According to HSE06-D3(BJ)//r2SCAN+rVV10, the reaction H* + H* → H2(g) (recombinative desorption) at the two atoms of the upper terrace's last dimer (Si-H and Si-H) on otherwise clean Si(001)-2×1 with rebonded SB steps (4.73 nm² cell) (remark: not checked against measurements; other bonds change too; the steps were kept buckled, though a level form with spins is lower in some methods) has an energy of reaction to the separated products of 2.00 eV and a product desorption energy of 0.08 eV.

According to HISS, a Rh-on-Hf substitution in m-hafnium oxide (net spin 1 μB at charge -2 and 0 μB at charge -3, in a metastable form at charge -2) (remark: such values missed their lab check) has a structural relaxation energy of the q = -2 state from the atomic positions of the q = -3 state of 1.02 eV, a Huang–Rhys factor for lattice relaxation after the charge-state change -3 → -2, evaluated in charge state -2 of 29, an effective harmonic phonon energy of the q = -2 potential energy curve in the -2/-3 configuration coordinate diagram of 29 meV, a structural relaxation energy of the q = -3 state from the atomic positions of the q = -2 state of 0.98 eV, a Huang–Rhys factor for lattice relaxation after the charge-state change -2 → -3, evaluated in charge state -3 of 28 and an effective harmonic phonon energy of the q = -3 potential energy curve in the -2/-3 configuration coordinate diagram of 29 meV.

At the RPBE level, the Σ37 (750)[001] symmetric tilt grain boundary in fcc Rh (remark: the same calculation in r2SCAN missed its lab check) shows a grain boundary formation energy of 1.344 J m-2.

According to r2SCAN+rVV10//rev-vdW-DF2, Cp adsorbed on Si-terminated C54-TiSi2(111) precovered with 8.8 Si per nm² (1.36 nm² cell) (remark: the same calculation in rev-vdW-DF2 missed its lab check on clean surfaces) has an E_f (vs. CH4(g), H2(g)) of 6.03 eV and a ΔE_ads relative to the clean surface (positive = weaker adsorption) of -0.01 eV.

At the r2SCAN + harmonic transition-state theory level, unsaturated Si bond on an Si atom bonded to one Ge, one O and one Si near the interface of HfO2/SiO2 on Si0.5Ge0.5(001) with the in-plane lattice constant of Si (0.4 Å into the Si0.5Ge0.5 from interface 4, the lower (001) face of Si0.5Ge0.5 against SiO2, total charge +1, reaction: Si-H + H in a bond of the channel → bare Si + H2) (remark: one path at one site in one model; only H's modes are counted; no tunnelling; the same calculation in HSE06 missed its lab check) shows a k_f,H/k_f,D at 125 °C of 2.2, a k_f,H/k_f,D at 400 °C of 1.7, a reverse-rate isotope ratio, H over D, at T = 125 °C of 2.7 and a reverse-rate isotope ratio, H over D, at T = 400 °C of 2.2.

At the r2SCAN+rVV10 level, ML Bi2Se3 atop polar ML α-In2Se3 (1×1 on 1×1 cells, the polar layer strained to fit, the polar layer's dipole towards Bi2Se3, which lies on its fourfold side) (remark: not checked against measurements) shows a layer-layer binding energy of 16.49 meV/Å², an interlayer spacing d (between the facing atomic planes) of 2.930 Å and a transferred electron density Δn from the polar layer to Bi2Se3 of 1.01 ×10¹² cm⁻².

At the ωB97M-V//ωB97X-D3(BJ) level, gaseous ReO2Me (name: methyldioxorhenium) shows a Re 5d character of the added electron's orbital in the geometry-optimised anion of 65 %, a Re 6s character of the added electron's orbital in the geometry-optimised anion of 29 %, an O 2p character of the added electron's orbital in the geometry-optimised anion of 4 % and a root-mean-square radius of the excess electron's orbital at the optimized anion geometry of 1.5 Å.

According to optB88-vdW//rev-vdW-DF2, the reaction CH2CHCH* + O* → CHCHCH* + OH* on Ni(111) (remark: not checked against measurements) has an energy change of the surface reaction, each species adsorbed on its own of 0.08 eV.

According to harmonic transition-state theory on optB88-vdW//rev-vdW-DF2, the reaction CH3CHCH* → CH3CCH* + H* on Al/Co-terminated CoAl(110) (remark: the same calculation in rev-vdW-DF2 missed its lab check on barriers) has a decadic logarithm of the forward rate coefficient in s⁻¹ at 200 °C of 8.0, a decadic logarithm of the forward rate coefficient in s⁻¹ at 300 °C of 8.9, a decadic logarithm of the forward rate coefficient in s⁻¹ at 400 °C of 9.5 and a log10 of the reverse rate constant in s⁻¹ at 300 °C, per site at unit coverages of 1.5.

At the transition-state theory on rev-vdW-DF2//r2SCAN+rVV10 level, the reaction O-[C3H9Si]* + SiH2I2 → O-SiH2I* + [C3H9Si]I at a full inhibitor layer of (dimethylamino)trimethylsilane (bound by SiMe3(NMe2) + H* → SiC3H9* + C2H7N; 0.7 per nm²) on amorphous SiO2 with a methylated surface, used as a model of SiOCH, having 2.8 Si-CH3 and 1.4 OH per square nanometer (1.45 nm² cell, gas at 10 Pa) (remark: not checked against measurements; one patch of a glass that a learned potential made; the slab may have a lower form; with estimated vibrations) shows a log10 of the rate constant from the adsorbed state in s⁻¹ at 400 °C of -4.3.

At the r2SCAN+rVV10 level, MoCl5 adsorbed on bare Ru(0001) slab (1.01 nm² cell) shows an adsorption energy of the intact molecule, negative when bound of -5.96 eV.

According to B2GP-PLYP-D3(BJ)//ωB97X-D3(BJ), the splitting of a free MoSF3 molecule into neutral MoF3 and S fragments (remark: not checked against measurements) has a bond dissociation energy at 0 K of 4.03 eV.

According to rev-vdW-DF2, H atom transfer from adsorbed AlH3F to the Al-terminated RuAl(100) surface, leaving AlH2F* has a d_TS(Al-H), breaking bond of 3.37 Å, an imaginary frequency of the transition state (magnitude, rigid slab) of 266 cm^-1, a net Bader charge of the adsorbate at the transition state of -1.20 e and a ZPE correction to the forward barrier of -0.09 eV.

At the LDA level, anatase-type TiO2 with 1 Zn on the Ti sublattice and 1 Zn in interstitial positions per 8 formula units (lowest arrangement found, stress-free, space group P1, the ideal anatase cell's axes a ≤ b, single domain at 0 K and fixed strain) (remark: the same calculation in r2SCAN+rVV10 missed its lab check; the cell is polar, so this may be a frozen ferroelectric's response) shows a static relative permittivity ε_r (lowest principal value) of 24.6, a middle eigenvalue of ε_static of 46.1 and a largest principal static dielectric constant of 59.1.

At the HSE06 on r2SCAN geometries level, an In atom (bonded to 5 O; 3.73 Å from the defect) at an O vacancy holding one H (charge +1; as H on metal; the missing O was bonded to 1 In, 1 Ga and 2 Zn; nearest metals Zn at 1.8 Å, Zn at 2.1 Å, In at 2.5 Å, Ga at 2.9 Å and Zn at 3.4 Å) in amorphous In-Ga-Zn oxide (In:Ga:Zn = 4:2:3) (remark: such values missed their lab check, which had only other elements; a learned potential made the glass) shows a QCC C_Q for In-115 of 217 MHz.

At the LC-ωPBE-D3(BJ)/SMD//B3LYP-D4 with no outer waters level, the reaction [NbO(OH)3(H2O)2] (distorted octahedral, S = 0) → [NbO(OH)3(H2O)] (trigonal bipyramidal, S = 0) in water (balanced by liquid water) (remark: not checked against measurements) shows a ΔG°(25 °C) of -3.2 kJ mol⁻¹.

At the DD-PBE0 on r2SCAN geometries level, an extra Cu atom in amorphous TeO2 (charge +1, Fermi level at mid-gap, mean over cells' lowest sites) (remark: not checked against measurements; a learned potential made the glass) shows an E_sol (ref. free Cu atom) of -2.87 eV.

At the PBEsol + Boltzmann transport with a constant relaxation time level, RhPb2 [I4/mcm] (r2SCAN structure) (remark: the same calculation in r2SCAN missed its lab check on Hall coefficients for a constant mean free path; the mean Hall coefficient's sign depends on the scattering that is assumed) shows an ordinary Hall coefficient R_0 at 295 K in a weak field parallel to a (negative for electron-like carriers) of 3.10 ×10⁻¹⁰ m³/C, an ordinary weak-field Hall coefficient at 295 K with the field along the c axis (negative for electron-like carriers) of -1.76 ×10⁻¹⁰ m³/C and an ordinary Hall coefficient R_0 in the weak-field limit at 295 K, averaged over directions (negative for electron-like carriers) of 1.48 ×10⁻¹⁰ m³/C.

At the scalar-relativistic r2SCAN level, the rhodium–lead neutral-atom pair in isolation (lowest electronic state found, the interaction energy over the bare nuclei's repulsion) (remark: not checked against measurements; lacks spin-orbit coupling, which matters here) shows a screening function χ at an internuclear separation of 1.8 Å of 0.000214, a screening function χ at an internuclear separation of 2 Å of 9.57e-06, a screening function χ at an internuclear separation of 2.2 Å of -8.21e-05 and a screening function χ at an internuclear separation of 2.4 Å of -0.000116.

According to RPBE//rev-vdW-DF2, PF2* dissociation to PF* + F* on the IrAl(110) surface exposing both Al and Ir (remark: the saddle has no imaginary mode on a rigid slab; an earlier saddle may be higher) has an activation energy from the adsorbed reactant of 0.58 eV.

According to rev-vdW-DF2//r2SCAN+rVV10, the reaction Ru(tmm)(CO)3 → Ru(tmm)(CO)2* + CO (Ru(tmm)(CO)3 = tricarbonyl(trimethylenemethane)ruthenium) at a full inhibitor layer of (dimethylamino)trimethylsilane (bound by SiMe3(NMe2) + H* → SiC3H9* + C2H7N; 2.7 per nm²) on amorphous MoO3 with 4.1 OH per nm² (a model of molybdenum's native oxide) (1.46 nm² cell) (remark: not checked against measurements; one patch of a glass that a learned potential made) has a saddle-point energy relative to the isolated reactants of 1.65 eV, a transition-state energy relative to the adsorbed state of 2.07 eV, a shift of the transition-state energy by the inhibitor, inhibited less uninhibited surface, each at its best site of 0.44 eV, an adsorbed-product state energy with respect to the isolated reactants of 1.39 eV and a ΔE_rxn (separated reactants → separated products) of 1.56 eV.

At the B3LYP-D4/C-PCM level, the seventh transition state in the aqueous cleavage of the Si-N bond of SiF3-NHSiH3 (a cluster model of silicon nitride) by water (helped by H2PO4⁻) (3 further explicit waters, etchant at 1 mol/L, associative path; at this point: H transfer) shows a Si–N(leaving group) distance of 1.984 Å and an unsigned wavenumber of the imaginary mode of 567 cm^-1.

At the r2SCAN level, a Zn atom (bonded to 4 O; 3.95 Å from the defect) at an O vacancy (charge 0; the missing O was bonded to 2 Ga and 1 Zn; nearest metals Zn at 1.4 Å, Ga at 1.6 Å, Ga at 2.6 Å, Ga at 3.2 Å and Zn at 3.5 Å) in amorphous InGaZnO4 cooled from the melt at 3 K/ps (remark: not checked against measurements; a learned potential made the glass; with the core hole its sign may differ) shows a Zn 1s XPS binding energy shift (initial-state approximation) referenced to the mean of all Zn sites in the defect-free film of 0.06 eV and a Zn 1s binding energy shift in the initial-state approximation, relative to the same atom without the defect of -0.25 eV.

At the optB88-vdW//r2SCAN+rVV10 level, the reaction Ru(tmm)(CO)3 → Ru(tmm)(CO)2* + CO (Ru(tmm)(CO)3 = tricarbonyl(trimethylenemethane)ruthenium) at a full inhibitor layer of acetic acid (bound by AcOH + OH* → C2H3O2* + H2O; 5.4 per nm²) on amorphous Al2O3 with 7.2 OH per nm² (1.11 nm² cell) (remark: not checked against measurements; a higher saddle may lie on the way; a surface atom is drawn up, over an unknown barrier; an unconfirmed saddle; one patch of a glass that a learned potential made; the reference layer relaxed to a lower form; the slab has a lower form) shows a saddle-point energy relative to the isolated reactants of 2.29 eV, a transition-state energy relative to the adsorbed state of 2.99 eV and a shift of the transition-state energy by the inhibitor, inhibited less uninhibited surface, each at its best site of 1.72 eV.